Hf₂Ga₅ (space group P4/mbm) / DFT (r2SCAN) / formation enthalpy -0.34 eV/atom
ScMnCoGe₂ (space group I4̄m2) / DFT (r2SCAN) / Sc 3d electron count per atom (filled states) 1.9 / occupied Sc 3d band center relative to the Fermi level -2.02 eV / Mn 3d electron count per atom (filled states) 5.8 / occupied Mn 3d band center relative to the Fermi level -2.75 eV / Co 3d electron count per atom (filled states) 7.9 / occupied Co 3d band center relative to the Fermi level -1.93 eV
PbSn₂GeBr₈ (space group P2/m) / r2SCAN+rVV10 / unsigned quadrupole coupling constant (QCC) of Ge 3.53 MHz / highest Ge NQR frequency 0.567 MHz
KCuPd₂F₈ (space group P1̄) / r2SCAN shifted to the HSE06 gap / energy at which direct absorption first reaches 10 per micrometre 1.96 eV / limiting efficiency of a 0.5-micrometre-thick solar cell based on the direct absorption spectrum 18.8 %
Sr2MnTaO6 (space group C2/m) / r2SCAN+U / formation energy relative to the convex hull 0.0 meV/atom / crystallographic density Dx 6.73 g/cm^3 / energy of formation including the spin-orbit interaction -3.091 eV/atom
Ba2MgPt3Sb4 (space group P-4m2) / r2SCAN+rVV10 / density of electronic states at εF 0.28 per eV per atom
antiperovskite Nd₃SnN (space group Pm3̄m) / r2SCAN+rVV10 / formation enthalpy -1.15 eV/atom
Pd2Cu2Au7 (space group Immm) / DFT (r2SCAN) / Pd 4d electron count per atom (filled states) 9.5 / occupied Pd 4d band center relative to the Fermi level -2.53 eV / Cu 3d electron count per atom (filled states) 9.8 / occupied Cu 3d band center relative to the Fermi level -2.36 eV / Au 5d electron count per atom (filled states) 9.8 / occupied Au 5d band center relative to the Fermi level -4.19 eV
Rb₃Au₃Bi₂ (space group R3̄m) / r2SCAN+rVV10 shifted to the HSE06 gap / ordinary index no at 589 nm (E ⊥ c) 4.63 / nc(589 nm) 4.59
K₂BO₃ (space group P6₃/mmc) / hybrid DFT (HSE06) / calculated band gap Eg 2.04 eV
Sb (space group Pmma) / r2SCAN+rVV10 / ε″ (interband, 3 eV) 5.8 / ε″ (interband, 5 eV) 2.5
TiMnPt₆ (space group P4/mmm) / DFT (r2SCAN) (remark: metallic, and in good metals electrons carry most of the heat) / Pugh's ratio B/G 2.35 / longitudinal sound velocity 4.63 km s⁻¹ / transverse sound velocity 2.41 km s⁻¹ / average speed of sound 2.70 km s⁻¹ / Debye temperature (ΘD) 326 K / lower limit of lattice thermal conductivity 0.87 W/m-K
Ag₅BS₄ (space group Pmmn) / DFT (r2SCAN) / L* 62 / CIE a* -3 / colour coordinate b* -2 / C* 3
FrAmNb₂O₇ (space group Pmc2₁) / DFT (r2SCAN) / formation enthalpy -2.94 eV/atom
Sc₂Rh₅ZnSi₂ (space group P4/mbm) / DFT (r2SCAN) / density of electronic states at εF 0.18 per eV per atom
Tm5Sb3 (space group Pnma) / r2SCAN+rVV10 / average volume of thulium atoms by Bader partitioning 19.0 Å^3 / average volume of antimony atoms by Bader partitioning 38.0 Å^3
TlY₂F₇ (space group Cmmm) / DFT (r2SCAN) / E(VB) − E(VB−1) 0.70 eV
ZrTiSb (space group I4/mmm) / DFT (r2SCAN) / Zr-4d N(EF) per eV per Zr atom 0.49 / Ti-3d N(EF) per eV per Ti atom 0.69 / Sb-5s N(EF) per eV per Sb atom 0.004 / Sb-5p N(EF) per eV per Sb atom 0.053
Sc₆MgAl (space group P4/mmm) / DFT (r2SCAN) / L* 77 / CIE a* 4 / colour coordinate b* 12 / C* 12
Ir2ZrGa (space group I4/mmm) / DFT (r2SCAN) / ⟨ε2^inter⟩ (800–2500 nm) 5.9
RbF₄ (space group P1) / DFT (r2SCAN) / formation enthalpy -1.25 eV/atom
NbRu3P2 (space group Pmc21) / DFT (r2SCAN) / C44 101 GPa / C55 119 GPa / C66 105 GPa
BaPdGa (space group C2/m) / DFT (r2SCAN) / bare plasma frequency ωpl 3.48 eV / rms Fermi velocity ⟨v_F²⟩^(1/2) 4.91 ×10⁵ m/s / ρ0λ product 21.8 ×10⁻¹⁶ Ω m² / lowest plasma frequency ωp 2.20 eV / Drude plasma energy (maximum over directions) 4.79 eV / product of resistivity and electron mean free path along the most favourable axis 13.1 ×10⁻¹⁶ Ω m²
Ag(NH₃)Br (space group P2₁/m) / r2SCAN+rVV10 / formation enthalpy -0.42 eV/atom